At the r2SCAN+SOC level, neutral V_Si (site 1 of 6) in SnSi3C in R3m, #160 (40-atom simulation cell) shows a density of states within about 0.4 eV of the Fermi level of 0.154 states/eV per atom.
According to r2SCAN, Mn_Pt in L10 CoPt (doped with 12.5% manganese) has a density of states within about 0.4 eV of the Fermi level of 0.834 states/eV per atom, a spin polarisation near the Fermi level of -62.23 %, a net spin moment of the cell of 22.48 μB and a largest spin moment on one atom of 3.672 μB.